First-principles data

MnTe6O13 in R-3 | r2SCAN+U | mean on-site force constant Φii of Mn: 131 N/m | mean on-site force constant Φii of Te: 394 N/m | mean on-site force constant Φii of O: 193 N/m
Au(AsF6)2 in P-1 | r2SCAN+rVV10 | mean on-site force constant Φii of Au: 212 N/m | mean on-site force constant Φii of As: 806 N/m | mean on-site force constant Φii of F: 191 N/m
KAl(CO3)2 in R-3 | DFT (r2SCAN) | mean on-site force constant Φii of K: 50 N/m | mean on-site force constant Φii of Al: 302 N/m | mean on-site force constant Φii of C: 926 N/m | mean on-site force constant Φii of O: 431 N/m
lithium hydrogen tartrate in No. 4 | r2SCAN+rVV10 | mean on-site force constant Φii of Li: 76 N/m | mean on-site force constant Φii of H: 237 N/m | mean on-site force constant Φii of C: 843 N/m | mean on-site force constant Φii of O: 483 N/m
belovite-type NaSr3GdP3O12F | DFT (r2SCAN) | mean on-site force constant Φii of Na: 43 N/m | mean on-site force constant Φii of Sr: 124 N/m | mean on-site force constant Φii of Gd: 211 N/m | mean on-site force constant Φii of P: 1027 N/m | mean on-site force constant Φii of O: 325 N/m | mean on-site force constant Φii of F: 76 N/m
NiMnSe2 (nickel manganese selenide) in No. 164 | DFT (r2SCAN) | mean on-site force constant Φii of Ni: 81 N/m | mean on-site force constant Φii of Mn: 70 N/m | mean on-site force constant Φii of Se: 106 N/m
YCu2ScTe4 (yttrium copper scandium telluride) in No. 10 | r2SCAN+rVV10 | mean on-site force constant Φii of Y: 98 N/m | mean on-site force constant Φii of Cu: 61 N/m | mean on-site force constant Φii of Sc: 82 N/m | mean on-site force constant Φii of Te: 110 N/m
CdI2-type vanadium diiodide | r2SCAN+U+rVV10 | mean on-site force constant Φii of V: 104 N/m | mean on-site force constant Φii of I: 73 N/m
baddeleyite titanium dioxide | DFT (r2SCAN) | mean on-site force constant Φii of Ti: 339 N/m | mean on-site force constant Φii of O: 234 N/m
BaGeTeO6 in No. 188 | DFT (r2SCAN) | mean on-site force constant Φii of Ba: 100 N/m | mean on-site force constant Φii of Ge: 425 N/m | mean on-site force constant Φii of Te: 765 N/m | mean on-site force constant Φii of O: 246 N/m
Ti2Ni2GaSb (titanium nickel gallium antimonide) in No. 122 | DFT (r2SCAN) | mean on-site force constant Φii of Ti: 163 N/m | mean on-site force constant Φii of Ni: 172 N/m | mean on-site force constant Φii of Ga: 138 N/m | mean on-site force constant Φii of Sb: 215 N/m
CsCl-type nickel monosilicide | DFT (r2SCAN) | mean on-site force constant Φii of Ni: 86 N/m | mean on-site force constant Φii of Si: 131 N/m
NaB(OH)4 in P21/c | r2SCAN+rVV10 | mean on-site force constant Φii of Na: 68 N/m | mean on-site force constant Φii of H: 266 N/m | mean on-site force constant Φii of B: 545 N/m | mean on-site force constant Φii of O: 468 N/m
V3AlC2 in P63/mmc | DFT (r2SCAN) | mean on-site force constant Φii of V: 290 N/m | mean on-site force constant Φii of Al: 121 N/m | mean on-site force constant Φii of C: 299 N/m
Sr6Bi3O2 (strontium bismuth oxide) in No. 139 | r2SCAN+rVV10 | mean on-site force constant Φii of Sr: 74 N/m | mean on-site force constant Φii of Bi: 63 N/m | mean on-site force constant Φii of O: 80 N/m
ErCoC2 in Amm2 | DFT (r2SCAN) | mean on-site force constant Φii of Er: 149 N/m | mean on-site force constant Φii of Co: 254 N/m | mean on-site force constant Φii of C: 355 N/m
scandium phosphate in No. 186 | DFT (r2SCAN) | mean on-site force constant Φii of Sc: 369 N/m | mean on-site force constant Φii of P: 1034 N/m | mean on-site force constant Φii of O: 354 N/m
zinc hydroxyfluoride in No. 62 | DFT (r2SCAN) | mean on-site force constant Φii of Zn: 160 N/m | mean on-site force constant Φii of O: 403 N/m | mean on-site force constant Φii of H: 277 N/m | mean on-site force constant Φii of F: 85 N/m
Ca2Hf7O16 (calcium hafnium oxide) in No. 148 | DFT (r2SCAN) | mean on-site force constant Φii of Ca: 97 N/m | mean on-site force constant Φii of Hf: 379 N/m | mean on-site force constant Φii of O: 220 N/m
MgMnIn4Se8 (magnesium manganese indium selenide) in No. 160 | r2SCAN+rVV10 | mean on-site force constant Φii of Mg: 88 N/m | mean on-site force constant Φii of Mn: 72 N/m | mean on-site force constant Φii of In: 108 N/m | mean on-site force constant Φii of Se: 105 N/m
Ba2Ag2SbP in P-6m2 | r2SCAN+rVV10 | mean on-site force constant Φii of Ba: 61 N/m | mean on-site force constant Φii of Ag: 63 N/m | mean on-site force constant Φii of Sb: 115 N/m | mean on-site force constant Φii of P: 62 N/m
BaMn3P3O12 in No. 74 | r2SCAN+U | mean on-site force constant Φii of Ba: 106 N/m | mean on-site force constant Φii of Mn: 188 N/m | mean on-site force constant Φii of P: 966 N/m | mean on-site force constant Φii of O: 317 N/m
zinc phosphorus triselenide in No. 148 | r2SCAN+rVV10 | mean on-site force constant Φii of Zn: 46 N/m | mean on-site force constant Φii of P: 295 N/m | mean on-site force constant Φii of Se: 123 N/m
BiZrO4 (bismuth zirconium oxide) in No. 2 | DFT (r2SCAN) | mean on-site force constant Φii of Bi: 309 N/m | mean on-site force constant Φii of Zr: 307 N/m | mean on-site force constant Φii of O: 174 N/m
chalcostibite copper antimony disulfide in No. 62 | r2SCAN+rVV10 | mean on-site force constant Φii of Cu: 69 N/m | mean on-site force constant Φii of Sb: 121 N/m | mean on-site force constant Φii of S: 124 N/m
YVO3 (yttrium vanadium oxide) in No. 185 | r2SCAN+U | mean on-site force constant Φii of Y: 250 N/m | mean on-site force constant Φii of V: 259 N/m | mean on-site force constant Φii of O: 175 N/m
orthorhombic beryllium silicon nitride | DFT (r2SCAN) | mean on-site force constant Φii of Be: 214 N/m | mean on-site force constant Φii of Si: 592 N/m | mean on-site force constant Φii of N: 423 N/m
chalcopyrite lithium gallium telluride in No. 122 | r2SCAN+rVV10 | mean on-site force constant Φii of Li: 41 N/m | mean on-site force constant Φii of Ga: 130 N/m | mean on-site force constant Φii of Te: 105 N/m
SrSn2As2 (strontium tin arsenide) in No. 166 | r2SCAN+rVV10 | mean on-site force constant Φii of Sr: 70 N/m | mean on-site force constant Φii of Sn: 78 N/m | mean on-site force constant Φii of As: 97 N/m
perovskite strontium germanate | DFT (r2SCAN) | mean on-site force constant Φii of Sr: 140 N/m | mean on-site force constant Φii of Ge: 368 N/m | mean on-site force constant Φii of O: 190 N/m
Ti5B6 (titanium boride) in No. 65 | DFT (r2SCAN) | mean on-site force constant Φii of Ti: 255 N/m | mean on-site force constant Φii of B: 242 N/m
ScGeNbO6 in No. 102 | DFT (r2SCAN) | mean on-site force constant Φii of Sc: 245 N/m | mean on-site force constant Φii of Ge: 366 N/m | mean on-site force constant Φii of Nb: 455 N/m | mean on-site force constant Φii of O: 229 N/m